Computed values

- Al3Mg7 in C2/m, No. 12: r²SCAN mean Mg Bader volume 9.2 Å³, mean Al Bader volume 46.2 Å³
- sodalite-type Al3BrGe3Li4O12: r²SCAN mean Li Bader volume 3.5 Å³, mean Al Bader volume 3.5 Å³, mean Ge Bader volume 7.9 Å³, mean O Bader volume 18.6 Å³, mean Br Bader volume 51.8 Å³
- AsNiY in P-6m2, No. 187: r²SCAN mean Y Bader volume 15.1 Å³, mean Ni Bader volume 16.7 Å³, mean As Bader volume 22.9 Å³
- C14H12N4 in P-1, No. 2: r²SCAN+rVV10 mean C Bader volume 9.9 Å³, mean H Bader volume 6.1 Å³, mean N Bader volume 17.8 Å³
- Ca2O4Si in P2_1/m, No. 11: r²SCAN mean Ca Bader volume 12.1 Å³, mean Si Bader volume 2.8 Å³, mean O Bader volume 16.1 Å³
- ordered Ba3AsI1.5Cl0.5 in C2/m, No. 12: r²SCAN+rVV10 mean Ba Bader volume 30.8 Å³, mean As Bader volume 46.7 Å³, mean I Bader volume 52.1 Å³, mean Cl Bader volume 34.7 Å³
- Ca2IrO6Ru in C2/m, No. 12: r²SCAN mean Ca Bader volume 10.7 Å³, mean Ru Bader volume 10.9 Å³, mean Ir Bader volume 12.2 Å³, mean O Bader volume 11.3 Å³
- BaIn4Se7 in Pmn2_1, No. 31: r²SCAN+rVV10 mean Ba Bader volume 31.6 Å³, mean In Bader volume 20.1 Å³, mean Se Bader volume 34.9 Å³